Computed values

With DFT (r2SCAN), we obtain for SnIn2Mg2 (C2/c) a formation energy of -0.05 eV/atom.

With r2SCAN+rVV10, we obtain for Ca2Rb3I2Cl5 (I4/mmm) a formation energy of -2.38 eV/atom.

With r2SCAN+rVV10, we obtain for C14H12N4O2S (P-1) a formation energy of -0.07 eV/atom.

Calculations on ZnHf6C4 (Cmcm) with DFT (r2SCAN) yield a formation energy of -0.88 eV/atom.